Calculated properties

monoclinic LaSc<sub>3</sub>(BO<sub>3</sub>)<sub>4</sub> (space group C2/c) by HSE06 hybrid DFT => calculated E<sub>g</sub> 6.4 eV